Calculated properties

Formula & Case & Functional & Remark & Result \\
\hline
an O vacancy with added 2 H near the interface of amorphous Al2O3 on amorphous In3GaZn2O8 & 2.6 Å into the amorphous In3GaZn2O8 from interface 1 & r²SCAN & one site in one model; the glass itself may hold the carrier; the passivant doesn't stay bonded at the defect; the defect moves or rebonds away from this site; includes a wider rearrangement of the stack; an unsure charge correction; the same calculation in HSE06 missed its lab check & +4/+2 CTL referenced to the VBM of amorphous In$_3$GaZn$_2$O$_8$ 0.87 eV \\
interstitial O near the interface of amorphous HfO2 on amorphous In3GaZn2O8 & 2.8 Å into the amorphous HfO2 from interface 1, bonded to 3 Hf + 1 O at charge +2, bonded to 3 Hf at charge -2 & TASK & one site in one model; one charge is only metastable; the defect moves or rebonds away from this site; the same calculation in HSE06 missed its lab check & +2/0 CTL referenced to the VBM of amorphous In$_3$GaZn$_2$O$_8$ -1.33 eV \\